{"formula": "Sr8Pt8Te8SO47", "sg": "No. 1", "xc": "r2SCANh", "formation enthalpy [eV atom⁻¹]": -1.53}